First-principles data

- Fe₄Ir, slab model of the (110) surface, film thickness ~9 Å, {310}-oriented with respect to the parent cubic axes: GAM mean density of states in a window of roughly ±0.2 eV centred on EF 0.742 states/eV per atom, degree of spin polarisation around EF -54.48 %, largest atomic spin magnetic moment 3.116 μ_B
- Sb₆SeTe₈ [#12], two-dimensional structure, 1 ML: HISS calculated VBM–CBM gap 1.13 eV
- MoPt5 [Cmmm]: PBEsol mean density of states in a window of roughly ±0.2 eV centred on EF 1.086 states/eV per atom
- TiIrP [#157], C at the P position (CP) (9-fold site), 1 out of 9: r²SCAN lattice constant a 6.171 Å, unit cell dimension c 3.822 Å, average distance from the impurity site to the 9 nearest atoms 2.497 Å, lattice volume change on a per-atom basis 0.177 %
- CoNi2Al2, (001) film, about 7 Å thick (on the ordered crystal's own axes): HSE06 mean density of states in a window of roughly ±0.2 eV centred on EF 0.400 states/eV per atom
- Si₂AsNO [#4]: LAK (remark: doubtful: the cell and its end members may not have kept one structure) alloy formation enthalpy from the Cmc21 parent compounds Si₂N₂O and Si₂As₂O 184.3 meV atom⁻¹
- CsLaTe₂ [#194], neutral Te vacancy (VTe), 32-site supercell: r²SCAN (remark: doubtful: the moment doesn't fit the electron count, so bands are partly filled on this k-mesh) total magnetic moment per cell 1.331 μ_B, largest atomic spin magnetic moment 0.110 μ_B
- In₃N₂P [#44], (100) face, film thickness 3.7 Å: PBEsol surface formation energy 0.77 J/m²
- SrSnTeO₆ [#149]: r²SCAN E_f -1.96 eV atom⁻¹
- Ta₂Mo₂S₅Se₃ [#156], neutral S-on-Se antisite (SSe) (site 2 of 3), 48-site supercell: HSE06+D3(BJ) (remark: doubtful: the cells may differ in a second way, such as a distortion that only some of them made, so their differences needn't come from the stated change) mean density of states in a window of roughly ±0.4 eV centred on EF 0.275 states/eV per atom
- Zr5S2 [P-1], neutral Zr vacancy (3-fold site), 28-atom cell: HSE12s mean density of states in a window of roughly ±0.4 eV centred on EF 0.587 states/eV per atom
- Sr3MnN3 [Cmcm], Pt substituting for Mn, 1 in 4: r²SCAN lattice constant a 8.939 Å, cell parameter along the b axis 10.68 Å, unit cell dimension c 5.319 Å, average distance from the impurity site to the 3 nearest atoms 2.152 Å, lattice volume change on a per-atom basis 1.299 %